Simulation summary

Pca2₁ ZrO$_{2}$ with 6.25% Co on cation sites, compensated by vacancies on 3.12% of O sites, zero stress, one Zr$_{30}$Co$_{2}$O$_{62}$ SQS supercell, coherent switching, oxygen moving across the cation planes, Pbcm pathway
functional: DFT-LDA
remark: the same calculation in r2SCAN+rVV10 missed its lab check; real films switch at far lower fields
E$_{c}$,int from the path's maximum slope, forward direction: 13.2 MV/cm
homogeneous-switching coercive field from the path's steepest slope, backward: 13.2 MV/cm

Pca2₁ Hf$_{0.5}$Zr$_{0.5}$O$_{2}$ with 6.25% Ce on the cation sites, zero stress, one Hf$_{15}$Zr$_{15}$Ce$_{2}$O$_{64}$ SQS supercell, coherent switching, oxygen moving across the cation planes, Pbcm pathway
functional: r²SCAN
remark: the same calculation in r2SCAN+rVV10 missed its lab check; real films switch at far lower fields
E$_{c}$,int from the path's maximum slope, forward direction: 16.0 MV/cm
homogeneous-switching coercive field from the path's steepest slope, backward: 16.0 MV/cm

O-deficient orthorhombic Pca2_1 ZrO$_{2}$ with uncompensated vacancies on 6.25% of the O sites, zero stress, Zr$_{32}$O$_{60}$ supercell, homogeneous switching via Pbcm with O atoms crossing the cation planes
functional: r2SCAN+rVV10
remark: this method missed its lab check; real films switch at far lower fields
E$_{c}$,int from the path's maximum slope, forward direction: 10.1 MV/cm
homogeneous-switching coercive field from the path's steepest slope, backward: 9.9 MV/cm

wurtzite GaN with Y on 8.33% of the cation sites, stress-free, one quasi-random Ga44Y4N48 cell, uniform polarization reversal through the layered hexagonal structure
functional: DFT-LDA
remark: the same calculation in r2SCAN+rVV10 missed its lab check; real films switch at far lower fields
E$_{c}$,int from the path's maximum slope, forward direction: 36.3 MV/cm
homogeneous-switching coercive field from the path's steepest slope, backward: 36.2 MV/cm